[vdW-DF-cx] Zr6IrTe2 (space group P31m), neutral Ir-on-Te antisite, 27-atom cell, from the pure elements (remark: doubtful: it includes the strain energy of another functional's geometry): defect formation enthalpy ΔH_f = 1.11 eV
[rMS-RPBEl] tetragonal Hf3ZrTi2N6 (space group No. 123), neutral point defect V_N (next to 2 Hf and 4 Ti), relative to the pure elements, supercell of 48 atoms (remark: doubtful: it includes the strain energy of another functional's geometry): defect formation enthalpy ΔH_f = 2.49 eV
[r2SCAN+rVV10] monoclinic ScAlN2 (space group No. 10), neutral point defect V_Sc (site 2 of 3), relative to the pure elements, supercell of 32 atoms: defect formation enthalpy ΔH_f = 9.84 eV
[N12] trigonal HgZn2Se2Te (space group No. 156), neutral point defect V_Zn (next to 1 Se and 3 Te), relative to the pure elements, supercell of 24 atoms (remark: doubtful: it includes the strain energy of another functional's geometry): defect formation enthalpy ΔH_f = 2.25 eV
[DFT (PBEsol)] Cd3Hg3SeTe5 (space group Pmm2), neutral Se-on-Hg antisite (site 2 of 3), 24-atom cell, from the pure elements: defect formation enthalpy ΔH_f = 1.44 eV
[HSE06 hybrid DFT] CaPdO3 (space group Cmcm), neutral Pd-on-Ca antisite, 30-atom cell, from the pure elements (remark: doubtful: it includes the strain energy of another functional's geometry): defect formation enthalpy ΔH_f = 6.77 eV
[DFT-LDA] tetragonal Nb2PtPd9 (space group No. 123), neutral point defect V_Pd (site 3 of 4), relative to the pure elements, supercell of 24 atoms (remark: doubtful: it includes the strain energy of another functional's geometry): defect formation enthalpy ΔH_f = 2.54 eV
[r2SCAN meta-GGA] cubic BaSrZnWO6 (space group No. 216), neutral point defect V_Ba, relative to the pure elements, supercell of 40 atoms: defect formation enthalpy ΔH_f = 9.89 eV